Simulation summary

Formula & Space group & System & Method & Remark & Result \\
\hline
Cr2TiNbN4 & P2/m & spins parallel & PBEsol & - & density of electronic states g(E) within roughly 0.4 eV on either side of the Fermi level 0.440 states/eV per atom; spin polarisation near the Fermi level -10.79 %; largest on-site spin moment 2.100 μ_B \\
BiCu$_{2}$LaO$_{2}$Se$_{2}$ & No. 35 & - & rSCAN & doubtful: it includes the strain energy of another functional's geometry & formation energy per atom -1.48 eV per atom \\
AgInSTe & No. 160 & - & HSE06 & - & formation energy per atom -0.31 eV per atom \\
TaNbBi2P2 & Pm & - & PBEsol & - & formation energy per atom -0.20 eV per atom \\